DFT results

## Al–Ge co-doped polar o-phase ZrO2 (Pca2_1) with Al on 12.5% and Ge on 6.25% of cation sites, compensated by vacancies on 3.12% of O sites, σ = 0, Zr26Al4Ge2O62 SQS (one configuration), monodomain, direction 1 = longest axis, direction 3 = +P defined from the fluorite structure
r2SCAN results
remark: not checked against measurements; the polar phase is strongly distorted
stiffness coefficient C11: 212 GPa
stiffness coefficient C22: 329 GPa
stiffness coefficient C33: 285 GPa
stiffness coefficient C23: 110 GPa
stiffness coefficient C13: 41 GPa
stiffness coefficient C12: 91 GPa

## wurtzite Al0.75Sc0.25N with Mg on 2.08% of the cation sites and Hf on 2.08% of the cation sites, stress-free, one quasi-random Al34Sc12HfMgN48 cell, single domain
PBEsol results
remark: not checked against measurements
stiffness coefficient C11: 304 GPa
stiffness coefficient C12: 144 GPa
stiffness coefficient C13: 128 GPa
stiffness coefficient C33: 217 GPa
stiffness coefficient C44: 96 GPa

## Sr-Ge co-doped wurtzite GaN with 25% Sr and 25% Ge on the cation sites, zero stress, one Ga24Sr12Ge12N48 special quasirandom structure (SQS), single-domain
r2SCAN results
remark: not checked against measurements; the gap is narrow, which makes responses unsure
stiffness coefficient C11: 191 GPa
stiffness coefficient C12: 98 GPa
stiffness coefficient C13: 82 GPa
stiffness coefficient C33: 225 GPa
stiffness coefficient C44: 56 GPa

## Be-Ti co-doped wurtzite GaN with 4.17% Be and 4.17% Ti on the cation sites, zero stress, one Ga44Be2Ti2N48 special quasirandom structure (SQS), single-domain
LDA results
remark: not checked against measurements
stiffness coefficient C11: 357 GPa
stiffness coefficient C12: 138 GPa
stiffness coefficient C13: 105 GPa
stiffness coefficient C33: 393 GPa
stiffness coefficient C44: 93 GPa

## Ba-doped polar orthorhombic ZrO2 (Pca2₁) with Ba on 3.12% of cation sites and charge-compensating vacancies on 1.56% of O sites, ε_biax = 0%, (111) film, one Zr31BaO63 SQS, monodomain, axes: 1 long, 3 along P (P = 0 in fluorite)
r2SCAN results
remark: not checked against measurements
stiffness coefficient C11: 335 GPa
stiffness coefficient C22: 350 GPa
stiffness coefficient C33: 356 GPa
stiffness coefficient C23: 116 GPa
stiffness coefficient C13: 98 GPa
stiffness coefficient C12: 124 GPa

## polar o-phase Hf0.5Zr0.5O2 (Pca2_1) doped with Sc on 6.25% of cation sites, with 1.56% of the O sites vacant for charge compensation and a further 3.12% vacant uncompensated, σ = 0, Hf15Zr15Sc2O61 SQS (one configuration), monodomain, direction 1 = longest axis, direction 3 = +P defined from the fluorite structure
LDA results
remark: not checked against measurements
stiffness coefficient C11: 384 GPa
stiffness coefficient C22: 377 GPa
stiffness coefficient C33: 360 GPa
stiffness coefficient C23: 131 GPa
stiffness coefficient C13: 129 GPa
stiffness coefficient C12: 162 GPa

## C-alloyed polar Pca2₁ Hf0.5Zr0.5O2 with C on 3.12% of cation sites, σ = 0, Zr16Hf15CO64 SQS (one configuration), monodomain, direction 1 = longest axis, direction 3 = +P defined from the fluorite structure
r²SCAN+rVV10 results
remark: not checked against measurements
stiffness coefficient C11: 372 GPa
stiffness coefficient C22: 381 GPa
stiffness coefficient C33: 383 GPa
stiffness coefficient C23: 128 GPa
stiffness coefficient C13: 114 GPa
stiffness coefficient C12: 142 GPa

## wurtzite AlN with Sb on 8.33% of the cation sites, stress-free, one quasi-random Al44Sb4N48 cell, single domain
PBEsol results
remark: not checked against measurements
stiffness coefficient C11: 328 GPa
stiffness coefficient C12: 132 GPa
stiffness coefficient C13: 100 GPa
stiffness coefficient C33: 325 GPa
stiffness coefficient C44: 85 GPa

## Be-Zr co-doped wurtzite AlN with 8.33% Be and 8.33% Zr on the cation sites, zero stress, one Al40Be4Zr4N48 special quasirandom structure (SQS), single-domain
HSE06 results
remark: not checked against measurements
stiffness coefficient C11: 364 GPa
stiffness coefficient C12: 141 GPa
stiffness coefficient C13: 121 GPa
stiffness coefficient C33: 305 GPa
stiffness coefficient C44: 111 GPa

## cation-deficient wurtzite AlN with 2.08% of cation sites vacant to compensate Hf on 6.25% of cation sites, film orientation (0001), +2% biaxial strain, single quasi-random Al44Hf3N48 supercell, mono-domain
LDA results
remark: not checked against measurements
stiffness coefficient C11: 330 GPa
stiffness coefficient C12: 119 GPa
stiffness coefficient C13: 113 GPa
stiffness coefficient C33: 245 GPa
stiffness coefficient C44: 114 GPa

## Eu-doped polar orthorhombic Hf0.5Zr0.5O2 (Pca2₁) with Eu on 18.8% of cation sites and charge-compensating vacancies on 4.69% of O sites, σ = 0, Hf13Zr13Eu6O61 SQS (one configuration), monodomain, direction 1 = longest axis, direction 3 = +P defined from the fluorite structure
r²SCAN+rVV10 results
remark: not checked against measurements; the polar phase is strongly distorted; a more distorted form of the stress-free polar phase is lower
stiffness coefficient C11: 314 GPa
stiffness coefficient C22: 368 GPa
stiffness coefficient C33: 355 GPa
stiffness coefficient C23: 133 GPa
stiffness coefficient C13: 108 GPa
stiffness coefficient C12: 135 GPa

## ZrO2, polar orthorhombic phase (Pca21), biaxially strained (-3%) (011) film, monodomain state, direction 1 the long axis and direction 3 the polar axis, with P measured from fluorite
r2SCAN results
remark: not checked against measurements
stiffness coefficient C11: 444 GPa
stiffness coefficient C22: 435 GPa
stiffness coefficient C33: 398 GPa
stiffness coefficient C23: 146 GPa
stiffness coefficient C13: 143 GPa
stiffness coefficient C12: 186 GPa

## Pca2₁ Hf0.5Zr0.5O2 with Sc on 12.5% and Nb on 12.5% of the cation sites, σ = 0, Hf12Zr12Sc4Nb4O64 SQS (one configuration), monodomain, direction 1 = longest axis, direction 3 = +P defined from the fluorite structure
r2SCAN results
remark: not checked against measurements
stiffness coefficient C11: 323 GPa
stiffness coefficient C22: 382 GPa
stiffness coefficient C33: 379 GPa
stiffness coefficient C23: 120 GPa
stiffness coefficient C13: 86 GPa
stiffness coefficient C12: 118 GPa

## polar orthorhombic (Pca21) ZrO2 with Lu on 12.5% of the cation sites and compensating vacancies on 3.12% of the O sites, stress-free, one quasi-random Zr28Lu4O62 cell, single domain, axis 1 the long one and 3 along the polarization as counted from fluorite
HSE06 results
remark: not checked against measurements; the polar phase is strongly distorted
stiffness coefficient C11: 328 GPa
stiffness coefficient C22: 393 GPa
stiffness coefficient C33: 385 GPa
stiffness coefficient C23: 132 GPa
stiffness coefficient C13: 96 GPa
stiffness coefficient C12: 131 GPa

## Zn-Si co-doped wurtzite AlN with 8.33% Zn and 8.33% Si on the cation sites, film orientation (0001), -1% biaxial strain, single quasi-random Al40Zn4Si4N48 supercell, mono-domain
r²SCAN+rVV10 results
remark: not checked against measurements
stiffness coefficient C11: 415 GPa
stiffness coefficient C12: 154 GPa
stiffness coefficient C13: 110 GPa
stiffness coefficient C33: 409 GPa
stiffness coefficient C44: 113 GPa

## wurtzite GaN with Ca on 12.5% of the cation sites and Sn on 12.5% of the cation sites, stress-free, one quasi-random Ga36Ca6Sn6N48 cell, single domain
HSE06 results
remark: not checked against measurements
stiffness coefficient C11: 285 GPa
stiffness coefficient C12: 121 GPa
stiffness coefficient C13: 98 GPa
stiffness coefficient C33: 284 GPa
stiffness coefficient C44: 78 GPa

## wurtzite-structure GaN with 4.17% of its cation sites occupied by Er, zero stress, one Ga46Er2N48 special quasirandom structure (SQS), single-domain
r²SCAN+rVV10 results
remark: not checked against measurements
stiffness coefficient C11: 344 GPa
stiffness coefficient C12: 135 GPa
stiffness coefficient C13: 105 GPa
stiffness coefficient C33: 370 GPa
stiffness coefficient C44: 91 GPa

## Mg-Hf co-doped wurtzite AlN with 12.5% Mg and 12.5% Hf on the cation sites, zero stress, one Al36Mg6Hf6N48 special quasirandom structure (SQS), single-domain
HSE06 results
remark: not checked against measurements
stiffness coefficient C11: 335 GPa
stiffness coefficient C12: 143 GPa
stiffness coefficient C13: 122 GPa
stiffness coefficient C33: 242 GPa
stiffness coefficient C44: 108 GPa

## Ce-alloyed polar Pca2₁ Hf0.5Zr0.5O2 with Ce on 6.25% of cation sites, σ = 0, Hf15Zr15Ce2O64 SQS (one configuration), monodomain, direction 1 = longest axis, direction 3 = +P defined from the fluorite structure
PBEsol results
remark: not checked against measurements
stiffness coefficient C11: 365 GPa
stiffness coefficient C22: 380 GPa
stiffness coefficient C33: 369 GPa
stiffness coefficient C23: 130 GPa
stiffness coefficient C13: 117 GPa
stiffness coefficient C12: 149 GPa

## wurtzite-structure ZnO with 50% of its cation sites occupied by Mg, film orientation (0001), -1% biaxial strain, single quasi-random Zn24Mg24O48 supercell, mono-domain
r2SCAN results
remark: not checked against measurements
stiffness coefficient C11: 210 GPa
stiffness coefficient C12: 120 GPa
stiffness coefficient C13: 104 GPa
stiffness coefficient C33: 207 GPa
stiffness coefficient C44: 44 GPa

## hexagonal wurtzite Al0.67Sc0.33N having Ca on 12.5% of its cation sites and compensating vacancies on 4.17% of its N sites, zero stress, one Al26Sc16Ca6N46 special quasirandom structure (SQS), single-domain
r²SCAN+rVV10 results
remark: not checked against measurements; linear only in small strains
stiffness coefficient C11: 236 GPa
stiffness coefficient C12: 133 GPa
stiffness coefficient C13: 115 GPa
stiffness coefficient C33: 147 GPa
stiffness coefficient C44: 89 GPa

## Ca-Si co-doped wurtzite AlN with 4.17% Ca and 4.17% Si on the cation sites, zero stress, one Al44Ca2Si2N48 special quasirandom structure (SQS), single-domain
PBEsol results
remark: not checked against measurements
stiffness coefficient C11: 355 GPa
stiffness coefficient C12: 133 GPa
stiffness coefficient C13: 109 GPa
stiffness coefficient C33: 335 GPa
stiffness coefficient C44: 104 GPa

## wurtzite-structure GaN with 8.33% of its cation sites occupied by Er, zero stress, one Ga44Er4N48 special quasirandom structure (SQS), single-domain
r²SCAN+rVV10 results
remark: not checked against measurements
stiffness coefficient C11: 325 GPa
stiffness coefficient C12: 136 GPa
stiffness coefficient C13: 110 GPa
stiffness coefficient C33: 336 GPa
stiffness coefficient C44: 87 GPa

## polar orthorhombic (Pca21) Hf0.5Zr0.5O2 with Ga on 12.5% of the cation sites and compensating vacancies on 3.12% of the O sites, (111) film at +2% biaxial strain, one quasi-random Hf14Zr14Ga4O62 cell, single domain, axis 1 the long one and 3 along the polarization as counted from fluorite
LDA results
remark: not checked against measurements; the polar phase is strongly distorted
stiffness coefficient C11: 291 GPa
stiffness coefficient C22: 360 GPa
stiffness coefficient C33: 366 GPa
stiffness coefficient C23: 124 GPa
stiffness coefficient C13: 86 GPa
stiffness coefficient C12: 118 GPa

## polar orthorhombic (Pca21) Hf0.5Zr0.5O2 with uncompensated vacancies on 3.12% of the O sites, (111) film at +2% biaxial strain, one quasi-random Hf16Zr16O62 cell, single domain, axis 1 the long one and 3 along the polarization as counted from fluorite
r²SCAN+rVV10 results
remark: not checked against measurements
stiffness coefficient C11: 323 GPa
stiffness coefficient C22: 369 GPa
stiffness coefficient C33: 348 GPa
stiffness coefficient C23: 109 GPa
stiffness coefficient C13: 86 GPa
stiffness coefficient C12: 117 GPa

## wurtzite-structure Al0.75Sc0.25N with 8.33% of its cation sites occupied by Ga, film orientation (0001), +3% biaxial strain, single quasi-random Al32Sc12Ga4N48 supercell, mono-domain
LDA results
remark: not checked against measurements
stiffness coefficient C11: 296 GPa
stiffness coefficient C12: 132 GPa
stiffness coefficient C13: 130 GPa
stiffness coefficient C33: 163 GPa
stiffness coefficient C44: 119 GPa

## wurtzite Al0.75Sc0.25N with Y on 8.33% of the cation sites, (0001) film at +2% biaxial strain, one quasi-random Al32Sc12Y4N48 cell, single domain
r2SCAN results
remark: not checked against measurements
stiffness coefficient C11: 274 GPa
stiffness coefficient C12: 129 GPa
stiffness coefficient C13: 122 GPa
stiffness coefficient C33: 190 GPa
stiffness coefficient C44: 109 GPa

## wurtzite GaN with Sb on 4.17% of the cation sites, stress-free, one quasi-random Ga46Sb2N48 cell, single domain
LDA results
remark: not checked against measurements
stiffness coefficient C11: 341 GPa
stiffness coefficient C12: 133 GPa
stiffness coefficient C13: 101 GPa
stiffness coefficient C33: 372 GPa
stiffness coefficient C44: 89 GPa

## HfO2 (polar orthorhombic, Pca2_1) with Si on 6.25% of cation sites, dopants filling adjacent cation planes in turn, the planes perpendicular to the orthorhombic c axis of the polar phase, fully relaxed (zero stress), Hf30Si2O64 supercell, single ferroelectric domain, Voigt axes 1 ∥ long lattice vector and 3 ∥ P counted from fluorite
HSE06 results
remark: not checked against measurements
stiffness coefficient C11: 278 GPa
stiffness coefficient C22: 384 GPa
stiffness coefficient C33: 387 GPa
stiffness coefficient C23: 123 GPa
stiffness coefficient C13: 74 GPa
stiffness coefficient C12: 110 GPa

## wurtzite-structure Ga0.75Sc0.25N with 12.5% of its cation sites occupied by Gd, zero stress, one Ga30Sc12Gd6N48 special quasirandom structure (SQS), single-domain
r2SCAN results
remark: not checked against measurements
stiffness coefficient C11: 250 GPa
stiffness coefficient C12: 135 GPa
stiffness coefficient C13: 117 GPa
stiffness coefficient C33: 205 GPa
stiffness coefficient C44: 73 GPa

## polar Pca2₁ phase of Hf0.5Zr0.5O2 with 6.25 cat.% Sc and F on 3.12% of anion sites, σ = 0, Hf15Zr15Sc2O62F2 SQS (one configuration), monodomain, direction 1 = longest axis, direction 3 = +P defined from the fluorite structure
PBEsol results
remark: not checked against measurements
stiffness coefficient C11: 372 GPa
stiffness coefficient C22: 378 GPa
stiffness coefficient C33: 373 GPa
stiffness coefficient C23: 127 GPa
stiffness coefficient C13: 112 GPa
stiffness coefficient C12: 145 GPa

## Mg-Ta co-doped wurtzite GaN with 25% Mg and 12.5% Ta on the cation sites, zero stress, one Ga30Mg12Ta6N48 special quasirandom structure (SQS), single-domain
LDA results
remark: not checked against measurements
stiffness coefficient C11: 284 GPa
stiffness coefficient C12: 126 GPa
stiffness coefficient C13: 106 GPa
stiffness coefficient C33: 260 GPa
stiffness coefficient C44: 74 GPa